Crystal, Case, Functional, Result
third transition state in the aqueous cleavage of the Ti-N bond of Ti(OH)3-NHTi(OH)3 (a cluster model of the oxidised surface of a nitride of Ti) by HO2⁻ (keeping its O-O bond), "3 further explicit waters, etchant at 1 mol/L, a path on which the metal first binds the new group; at this point: Ti-N breaks", B3LYP-D4/C-PCM, distance between the central Ti and the leaving N 3.042 Å; magnitude of the imaginary vibrational frequency 112 cm^-1
second transition state in the aqueous cleavage of the Ti-N bond of Ti(OH)3-NH2 (a cluster model of the oxidised surface of a nitride of Ti) by HF2⁻, "3 further explicit waters, etchant at 1 mol/L, a path on which the metal first binds the new group; at this point: Ti-F forms", B3LYP-D4/C-PCM, distance between the central Ti and the leaving N 2.178 Å; magnitude of the imaginary vibrational frequency 84 cm^-1; titanium–fluorine separation along the forming bond 3.044 Å; attack angle relative to the bond to the leaving group 62 degrees
gaseous Ti(NEt2)2, name: bis(diethylamido)titanium, ωB97X-D3(BJ), distance between the central Ti atom and a coordinating N atom 1.922 Å; nitrogen–titanium–nitrogen angle 138 degrees
the first transition state in the aqueous cleavage of the Ti-N bond of Ti(OH)3-NHTi(OH)3 (a cluster model of the oxidised surface of a nitride of Ti) by H2O2 (keeping its O-O bond), "3 further explicit waters, etchant at 1 mol/L, a path on which the metal first binds the new group; at this point: Ti-O forms", B3LYP-D4/C-PCM, distance between the central Ti and the leaving N 2.108 Å; magnitude of the imaginary vibrational frequency 70 cm^-1; titanium–oxygen separation along the forming bond 2.950 Å; attack angle relative to the bond to the leaving group 100 degrees
first transition state in the aqueous cleavage of the Ti-N bond of TiF3-NH2 (a cluster model of the oxidised surface of a nitride of Ti) by F⁻, "3 further explicit waters, etchant at 1 mol/L, a path on which the metal first binds the new group; at this point: Ti-F forms", B3LYP-D4/C-PCM, distance between the central Ti and the leaving N 2.209 Å; magnitude of the imaginary vibrational frequency 140 cm^-1; titanium–fluorine separation along the forming bond 2.781 Å; attack angle relative to the bond to the leaving group 89 degrees
first transition state in the aqueous cleavage of the Ti-N bond of Ti(OH)3-NH2 (a cluster model of the oxidised surface of a nitride of Ti) by F⁻, "3 further explicit waters, etchant at 1 mol/L, a path on which the metal first binds the new group; at this point: Ti-F forms", B3LYP-D4/C-PCM, distance between the central Ti and the leaving N 2.239 Å; magnitude of the imaginary vibrational frequency 57 cm^-1; titanium–fluorine separation along the forming bond 2.600 Å; attack angle relative to the bond to the leaving group 73 degrees
protonolysis reaction TiCl4 + HN(CH3)2 → Ti(N(CH3)2)Cl3 + HCl in the gas phase, -, ωB97X-D3(BJ), interatomic distance R(Ti-N) of the newly created bond in the first product 1.81 Å; Ti–N Mayer bond order in the first product (new bond) 1.24; partial atomic charge (Hirshfeld) on Ti in product 1 0.43 e; interatomic distance R(H-Cl) of the newly created bond in the second product 1.28 Å; Mayer bond order of the new H-Cl bond in the second product 0.99
the gas-phase protolysis Ti(N(CH3)2)4 + NH3 → Ti(N(CH3)2)3(NH2) + HN(CH3)2, -, ωB97X-D3(BJ), interatomic distance R(Ti-N) of the newly created bond in the first product 1.93 Å; Ti–N Mayer bond order in the first product (new bond) 1.04; partial atomic charge (Hirshfeld) on Ti in product 1 0.51 e; interatomic distance R(H-N) of the newly created bond in the second product 1.01 Å; Mayer bond order of the new H-N bond in the second product 0.98
third intermediate in the aqueous cleavage of the Ti-N bond of Ti(OH)3-NH2 (a cluster model of the oxidised surface of a nitride of Ti) by H2O2 (keeping its O-O bond), "3 further explicit waters, etchant at 1 mol/L, a path on which the metal first binds the new group; at this point: with the bond whole and a new group other than water on the metal", B3LYP-D4/C-PCM, distance between the central Ti and the leaving N 2.211 Å
transition state of the gas-phase reaction Ti(N(CH3)2)4 + cyclo[NHSiH2NHSiH2] → Ti(cyclo[NSiH2NHSiH2])(N(CH3)2)3 + HN(CH3)2, singlet path; second reactant: a molecular model of a silazane ring of two Si; surface modeled: silicon nitride, ωB97X-D3(BJ), breaking Ti–N bond length 2.11 Å; Mayer bond index of the breaking Ti···N bond 0.62; breaking H–N bond length 1.22 Å; Mayer bond index of the breaking H···N bond 0.49; interatomic distance R(Ti-N) of the incipient bond 2.26 Å; Mayer bond order of the incipient Ti···N bond 0.42
transition state in the aqueous cleavage of the Ti-N bond of Ti(NH2)3-NHTi(NH2)3 (a cluster model of a nitrogen-rich nitride of Ti) by HCl, "3 further explicit waters, etchant at 1 mol/L, its parts already together, direct path with no adduct; at this point: Ti-Cl forms and Ti-N breaks", B3LYP-D4/C-PCM, distance between the central Ti and the leaving N 3.258 Å; magnitude of the imaginary vibrational frequency 74 cm^-1
reactant complex of the gas-phase reaction Ti(N(CH3)2)4 + Si(OH)(NH2)3 → Ti(OSi(NH2)3)(N(CH3)2)3 + HN(CH3)2, singlet; second reactant: a molecular model of a silanol on nitride; surface modeled: silicon nitride, ωB97X-D3(BJ), scissile Ti–N bond distance 1.94 Å; MBO of the Ti–N bond that breaks in the reaction 0.77; scissile H–O bond distance 0.98 Å; MBO of the H–O bond that breaks in the reaction 0.86; d(Ti–O) for the bond formed by the reaction 3.90 Å; Ti–O Mayer BO (bond made in the reaction) 0.02